Simulation summary

trigonal SnTi2O6 [P-31m, #162] (temperature: 300, grain: 20) was studied in DFT (PBEsol), where its lattice thermal conductivity along the most conductive direction at 300 K from the Boltzmann transport equation with PBEsol equals 7.28 W/m·K, its average κL at 300 K without isotope scattering (PBEsol, phonon BTE) equals 7.18 W/m·K, its τ_4ph⁻¹/τ_tot⁻¹ of heat-carrying modes (300 K, BTE, PBEsol) equals 13.4 %, its PBEsol BTE phonon MFP at 50% thermal conductivity accumulation at 300 K equals 47.6 nm, its PBEsol lattice thermal conductivity κa at T = 300 K from the Peierls–Boltzmann equation equals 7.28 W/m·K and its κph,b (300 K, PBEsol BTE) equals 7.28 W/m·K.
monoclinic AlGa3N4 [Pm, #6] (temperature: 300) was studied in DFT (PBEsol), where its lattice thermal conductivity along the most conductive direction at 300 K from the Boltzmann transport equation with PBEsol equals 159.47 W/m·K, its average κL at 300 K without isotope scattering (PBEsol, phonon BTE) equals 146.64 W/m·K, its τ_4ph⁻¹/τ_tot⁻¹ of heat-carrying modes (300 K, BTE, PBEsol) equals 3.4 %, its PBEsol BTE phonon MFP at 50% thermal conductivity accumulation at 300 K equals 562.0 nm, its PBEsol lattice thermal conductivity κa at T = 300 K from the Peierls–Boltzmann equation equals 122.23 W/m·K and its κph,b (300 K, PBEsol BTE) equals 159.47 W/m·K.
Within DFT (PBEsol), MgCo2Mn2O8 [Imm2] (temperature: 300) (remark: without scattering by spins) is found to have a lattice thermal conductivity along the most conductive direction at 300 K from the Boltzmann transport equation with PBEsol of 35.86 W/m·K, an average κL at 300 K without isotope scattering (PBEsol, phonon BTE) of 33.77 W/m·K, a PBEsol lattice thermal conductivity κa at T = 300 K from the Peierls–Boltzmann equation of 33.51 W/m·K, a κph,b (300 K, PBEsol BTE) of 35.86 W/m·K and a PBEsol phonon thermal conductivity in the c direction at 300 K from the Boltzmann transport equation of 31.48 W/m·K.
xenotime-type lutetium orthoarsenate (temperature: 300) was studied in DFT (PBEsol), where its lattice thermal conductivity along the most conductive direction at 300 K from the Boltzmann transport equation with PBEsol equals 11.13 W/m·K, its average κL at 300 K without isotope scattering (PBEsol, phonon BTE) equals 9.52 W/m·K, its τ_4ph⁻¹/τ_tot⁻¹ of heat-carrying modes (300 K, BTE, PBEsol) equals 5.1 %, its PBEsol BTE phonon MFP at 50% thermal conductivity accumulation at 300 K equals 45.4 nm, its PBEsol lattice thermal conductivity κa at T = 300 K from the Peierls–Boltzmann equation equals 8.70 W/m·K and its κph,b (300 K, PBEsol BTE) equals 8.70 W/m·K.
Within DFT (PBEsol), Ga2Te2S [Cc] (temperature: 300) is found to have a lattice thermal conductivity along the most conductive direction at 300 K from the Boltzmann transport equation with PBEsol of 4.17 W/m·K, an average κL at 300 K without isotope scattering (PBEsol, phonon BTE) of 3.32 W/m·K, a τ_4ph⁻¹/τ_tot⁻¹ of heat-carrying modes (300 K, BTE, PBEsol) of 11.7 %, a PBEsol BTE phonon MFP at 50% thermal conductivity accumulation at 300 K of 58.9 nm, a PBEsol lattice thermal conductivity κa at T = 300 K from the Peierls–Boltzmann equation of 3.57 W/m·K and a κph,b (300 K, PBEsol BTE) of 2.58 W/m·K.
rock salt magnesium selenide (temperature: 300) was studied in DFT (PBEsol), where its lattice thermal conductivity along the most conductive direction at 300 K from the Boltzmann transport equation with PBEsol equals 10.97 W/m·K, its average κL at 300 K without isotope scattering (PBEsol, phonon BTE) equals 11.28 W/m·K, its τ_4ph⁻¹/τ_tot⁻¹ of heat-carrying modes (300 K, BTE, PBEsol) equals 21.1 %, its PBEsol BTE phonon MFP at 50% thermal conductivity accumulation at 300 K equals 89.5 nm, its PBEsol lattice thermal conductivity κa at T = 300 K from the Peierls–Boltzmann equation equals 10.97 W/m·K and its κph,b (300 K, PBEsol BTE) equals 10.97 W/m·K.
Within DFT (PBEsol), tetragonal In2TeSe2 [I41md, #109] (temperature: 300) is found to have a lattice thermal conductivity along the most conductive direction at 300 K from the Boltzmann transport equation with PBEsol of 0.60 W/m·K, an average κL at 300 K without isotope scattering (PBEsol, phonon BTE) of 0.58 W/m·K, a τ_4ph⁻¹/τ_tot⁻¹ of heat-carrying modes (300 K, BTE, PBEsol) of 30.0 %, a PBEsol BTE phonon MFP at 50% thermal conductivity accumulation at 300 K of 8.4 nm, a PBEsol lattice thermal conductivity κa at T = 300 K from the Peierls–Boltzmann equation of 0.60 W/m·K and a κph,b (300 K, PBEsol BTE) of 0.60 W/m·K.
pyrite-type MgSe2 [Pa-3] (temperature: 300) was studied in DFT (PBEsol), where its lattice thermal conductivity along the most conductive direction at 300 K from the Boltzmann transport equation with PBEsol equals 5.61 W/m·K, its average κL at 300 K without isotope scattering (PBEsol, phonon BTE) equals 6.04 W/m·K, its τ_4ph⁻¹/τ_tot⁻¹ of heat-carrying modes (300 K, BTE, PBEsol) equals 13.5 %, its PBEsol BTE phonon MFP at 50% thermal conductivity accumulation at 300 K equals 27.3 nm, its PBEsol lattice thermal conductivity κa at T = 300 K from the Peierls–Boltzmann equation equals 5.61 W/m·K and its κph,b (300 K, PBEsol BTE) equals 5.61 W/m·K.